tetragonal ruthenium(IV) oxide (P4₂/mnm, tetragonal), V_Ru–P complex, P coordinated by 6 O | r2SCAN (remark: run without spin, though r2SCAN would give the crystal moments) | minimum P-O distance: 1.73 Å | d(P–V_Ru) with the vacancy at the nearest ideal Ru site: 0.00 Å
a Si vacancy near the interface of SiO2 on relaxed Si0.75Ge0.25(001), 3.8 Å into the Si0.75Ge0.25 from interface 1, at a site bonded to 1 Ge + 3 Si | TASK (remark: one site in one model; one charge is only metastable; includes a wider rearrangement of the stack; the carrier is trapped on other atoms nearby; its rebonding leaves an atom further out short of a bond; the defect moves or rebonds away from this site; not converged with the cell's size; the same calculation in HSE06 missed its lab check) | thermodynamic charge transition level ε(-1/-2) referenced to the Si₀.₇₅Ge₀.₂₅ valence band maximum: 1.05 eV
the reaction Mo(NH3)(CO)4* → Mo(CO)4* + NH3* on Mo/N-terminated β-Mo2N(001) | RPBE//rev-vdW-DF2 (remark: only an estimate, as no saddle converged) | ETS − EIS, with the adsorbed reactant as initial state: 0.47 eV
beta-silicon nitride (P6₃/m, hexagonal), Al-on-Si substitution adjacent to a Mg-on-Si substitution, q = 0, S = 1/2, approximately C1 symmetry | HSE06 | integrated spin density summed over all Al sites: 0.00 electrons | integrated spin density summed over all Mg sites: 0.00 electrons | integrated spin density summed over all N sites: 1.01 electrons | integrated spin density summed over all Si sites: -0.01 electrons
orthorhombic zirconium dioxide (Pca2₁, orthorhombic), polar orthorhombic, axes b < c < a, uniaxial tension along [001], other stresses relaxed | r2SCAN | true stress σ at a tensile strain of 8.8%: 20.8 GPa | true stress σ at a tensile strain of 10%: 16.2 GPa
otherwise adsorbate-free InSb(110) surface, reaction Cl* + H* → HCl(g) (recombinative desorption) at two top atoms that face each other across a trough (In-Cl and Sb-H), periodic surface cell, 1.80 nm² | transition-state theory on ωB97M-V//r2SCAN+rVV10 (remark: r2SCAN+rVV10 missed its lab check on barriers; the products lie above the transition state) | log10 of the rate coefficient for crossing the barrier, in s⁻¹, at 300 °C: 6.9 | log10 of the rate coefficient for crossing the barrier, in s⁻¹, at 400 °C: 7.7 | log10 of the rate coefficient for crossing the barrier, in s⁻¹, at 500 °C: 8.3
cubic Mg₃CdTe₄ (P4̄3m, cubic), Rh-on-Mg substitution, ordered alloy | r2SCAN+rVV10 with HSE06 band edges | no-phonon line energy for hole trapping by the defect in charge state -1: 1.90 eV | structural relaxation energy after a defect of charge -1 captures a hole: 0.31 eV | mean energy of the phonons coupled to hole capture by a centre of charge -1: 17 meV | lower bound on the Huang–Rhys factor S for hole capture in charge state -1: 18.4 | classical barrier height Eb for nonradiative h⁺ capture at q = -1: 2.06 eV | emission linewidth at room temperature for hole capture by the -1 charge state: 0.30 eV
hafnon (hafnium orthosilicate), B-on-Si substitution adjacent to an Y-on-Hf substitution, charge -1, spin 1/2, about Cs symmetry, nucleus: Y with 8 O at 2.22 to 2.44 Å, part of the defect, 2.44 Å from the atom with the most spin | HSE06 | Voronoi atomic spin population ρ: 0.011 electrons | s contribution to the site's PAW-sphere spin magnetisation: 0.002 electrons | atomic p spin population ρp (PAW sphere): 0.012 electrons | atomic d spin population ρd (PAW sphere): 0.007 electrons | atomic f spin population ρf (PAW sphere): 0.002 electrons
pristine Cu(111) after an uptake of 6.1 F atoms nm⁻², recoil ejection of CuF from the surface, outward normal recoil on the CuF moiety as a whole, bridging ligands shared with neighbours included, surface coordination 9 Cu-Cu/2 F-Cu, Cu 1.44 Å down from the highest atom, 0.66 nm² surface cell, 0 K, 5.356 eV, one trajectory | r2SCAN molecular dynamics (remark: may be off, as the trajectory didn't conserve energy well) | ΔPE at 145.53 fs: 3.92 eV | ΔPE at 181.49 fs: 4.29 eV | ΔPE at 217.45 fs: 4.53 eV
orthorhombic dicobalt silicide (Pnma, orthorhombic), vacancies created by randomly removing Si atoms, starting from ferromagnetic order, with defects on 19% of silicon positions, or 6.2 out of 100 sites in the crystal | r2SCAN on PBEsol geometries (remark: any ferromagnetism of this host is weak, and may not be real; not fully relaxed; this functional tends to overestimate metals' moments) | density of states at the Fermi level: 0.68 states/(eV atom)
Langmuir–Hinshelwood step Ni(tmeda)Cl₂* + AlCl₃* → Ni(tmeda)Cl* + AlCl₄* on Al-terminated NiAl(100), tmeda: tetramethylethylenediamine | r2SCAN+rVV10//rev-vdW-DF2 (remark: the same calculation in rev-vdW-DF2 missed its lab check) | activation energy relative to the separately adsorbed reactants: 0.28 eV
rutile GeO2 (P42/mnm), Ga on Ge's site, charge 0, spin 1/2, about Cs symmetry, nucleus: Ge with 6 O at 1.83 to 1.97 Å, 1.97 Å from the atom with the most spin | DD-PBE0 on HSE06 geometries (remark: the isotropic part lacks core polarization) | ⁷³Ge Fermi contact hyperfine interaction: 6.87 MHz | ⁷³Ge anisotropic hf coupling A_aniso (A∥ = A_iso + 2A_aniso): 0.25 MHz
gas-phase abstraction Ir(EtCp)(CO)2 + Cl → Ir(cyclo[C(CH2CH2)CHCHCHCH])(CO)2 + HCl | r2SCAN-D4//ωB97X-D3(BJ) (remark: the same calculation in ωB97M-V missed its lab check on transition metals' reaction enthalpies) | enthalpy of reaction at 298 K: -25.2 kJ/mol
amorphous phase of Si₄O₅N₂, reaction Si-N + HCl → Si-Cl + H-N of one molecule with one Si-N bond, cleavage of one 1.75 Å bond selected for a low-lying TS, attacked Si coordinated to 2 O and 2 N, departing N to 3 Si at 115° and 129° relative to the cleaved bond | r2SCAN+rVV10 (remark: a learned potential made the glass; the attacked bond doesn't fully break) | zero-point contribution to the energy of reaction (referenced to the isolated molecule and pristine glass): 0.16 eV
hydroxylated α-cristobalite SiO₂(101) with 4.9 single silanols per nm², reaction O-Fe(iPr-amd)* + NH3 → O-Fe(NH2)* + HiPr-amd (co-reactant's ligand exchange; following O-H* + Fe(iPr-amd)2 → O-Fe(iPr-amd)* + HiPr-amd; the grafted Fe is bonded to one O and one OH of the surface; iPr-amd = N,N'-diisopropylacetamidinato), periodic surface cell, 1.63 nm² | rev-vdW-DF2//r2SCAN+rVV10 (remark: not checked against measurements) | E_ads before reaction (negative = bound): -0.83 eV | reaction energy with both reactants and products at infinite separation: 0.95 eV | overall reaction energy at the best site found, separated reactants to separated products: 0.69 eV | reaction energy from separated reactants to adsorbed products, before desorption: -0.33 eV | energy cost of desorbing the gaseous product from the surface: 1.28 eV
bilayer GaS (parallel orientation) at sliding coordinate 0.5 (0 = AbbA BccB, 1 = AbbA CaaC), under 8 GPa of vertical compressive stress, atomic planes lettered upward, capitals mark anions | rev-vdW-DF2 (remark: not checked against measurements) | ΔE/ΔH relative to the AbbA BccB stacking: 73.63 meV per unit cell | interlayer gap Δz between the interfacial atomic planes: 2.604 Å
amorphous InGaZnO4 (cooled at 3 K/ps), H on metal at interstitial H (charge -1) | HSE06 on r2SCAN geometries (remark: such values missed their lab check, which had only other elements; a learned potential made the glass; most sites include a lasting rearrangement of the glass; most sites probably have a lower form) | size of the quadrupole coupling C_Q of ²H, mean over the 4 sites where it's bonded to 1 In and 1 Ga: 0.052 MHz
one P guest atom on free-standing monolayer h-BN containing a four-atom pore (one N site and its three neighbours) with 6 rim O substituents, at the penetration transition state | rev-vdW-DF2 on r2SCAN+rVV10 geometries | net magnetic moment: 1 μ_B
pre-reactive complex for gas-phase ligand exchange between TiH₂Cl₂ and BH₃ to form TiH₃Cl and BH₂Cl, calculated as a singlet | PBE0-D3(BJ)//ωB97X-D3(BJ) (remark: not checked against measurements) | 298 K enthalpy referenced to the isolated reactants: -238.7 kJ/mol
β-ZrF₄(100) with one additional formula unit of ZrF₄, reaction Zr* + 4 F* + 3 Si(CH3)3(OCH3)(g) → ZrF(OCH3)3(g) + 3 SiF(CH3)3(g) at the added Zr atom (originally bonded to 6 F), 1.54 nm^2 surface supercell | ωB97M-V//r2SCAN+rVV10 (remark: r2SCAN+rVV10 missed its lab check on which materials etch) | total reaction energy per atom removed: 1.78 eV
CH₂CH₂N(CH₂)CH₂* → CH₂CH₂NCH₂* + CH₂* on Al-terminated Ni₂Al₃(101̄1) | harmonic transition-state theory on optB88-vdW//rev-vdW-DF2 (remark: the same calculation in rev-vdW-DF2 missed its lab check on barriers) | decadic logarithm of the forward rate coefficient in s⁻¹ at 200 °C: -0.7 | decadic logarithm of the forward rate coefficient in s⁻¹ at 300 °C: 1.9 | decadic logarithm of the forward rate coefficient in s⁻¹ at 400 °C: 3.7 | log10 of the reverse rate coefficient in s⁻¹ per surface site at 300 °C, for unit coverages of the reacting species: -4.8
extra Ta atom in OSG (SiCOH) in which one quarter of the bridges are CH₂, Fermi energy at midgap | HSE06 on r2SCAN geometries (remark: not checked against measurements; the glass is a bond-switching model; no lower charge was tried) | q of the most stable charge state: 1 e
single adatom of Co on a one-layer-thick MoTe₂ sheet, no reaction with the surface | rev-vdW-DF2 (remark: the same calculation in r2SCAN+rVV10 missed its lab check; an atom lies within the surface) | binding energy relative to the free atom (positive = bound): 3.88 eV
pristine tungsten (110) substrate, Si atom (in SiH; bonded to H, and to 4 W of the surface) of the adsorbed product of the step SiH2* → SiH* + H* (earlier: SiH4 dissociates at its bond to H, then the fragment gives H to the face), surface coverage 0.88 nm⁻² | PBEsol ΔSCF on r2SCAN+rVV10 geometries (remark: its lab check passed, but had no case like this; the product may have lower forms) | BE(Si 2p3/2) relative to the Fermi edge with single-line experimental calibration: 98.84 eV